Calculated properties

2H-WS2 (space group P6_3/mmc), point defect C_S, 2H polytype, at the measured lattice, charge 0, atom: S with 3 W at 2.39 to 2.41 Å, 4.0 Å from the defect by r²SCAN ΔSCF (remark: such values missed their lab check, which had only other elements) → S 2p BE shift vs. pristine crystal -0.09 eV, initial-state term of ΔEB(S 2p) (defective minus perfect crystal) -0.08 eV, screening contribution to the S 2p binding-energy shift with respect to the pristine crystal -0.01 eV